crystal & system & method & remark & result \\
\hline
m-hafnium(IV) oxide & hafnium–oxygen divacancy (V_Hf–V_O), oxygen site having 3 hafnium neighbours, mean distance 2.08 Å, excess of spin-up over spin-down worth 0 μB at charge -2 and 1 μB at charge -3, charge -2 relaxed to a metastable form & HISS & such values missed their lab check & vertical absorption energy for exciting an electron from the defect at charge -3 to the conduction band 2.27 eV \\
bare GaAs(110) & O atom (bonded to Ga and As of the surface) of adsorbed atomic O, coverage 0.74 per nm² & HSE06 ΔSCF on r²SCAN+rVV10 geometries & its lab check passed, but had no case like this; a bond of the surface opens & O 1s BE (vs. E_vac of the adsorbate-free surface, one-point calibration to experiment) 534.68 eV \\